O6 Ru1 Sr2 Y1 (P21/c, #14), absolute temperature 600 K; r2SCAN; frequency below which heat is carried (50%): 61 cm-1; frequency below which heat is carried (90%): 208 cm-1
Bi1 N1 O5 Sr1 (Cm, #8); r2SCAN; electronic permittivity: 3.43; ionic permittivity: 6.37; refractive index: 1.85; birefringence: 0.135; reflectance below the gap: 0.089; electronic polarisability: 12.8 Å³ per formula unit